Computed values

We ran r2SCAN meta-GGA on NiCoTa$_4$ (space group Cccm, #66) and found that its formation energy per atom is -0.2 eV atom⁻¹. We ran SCAN on Ag$_3$K$_3$As$_2$ (space group R$\bar{3}$m, #166) (remark: doubtful: it includes the strain energy of another functional's geometry) and found that its formation energy per atom is -0.4 eV atom⁻¹.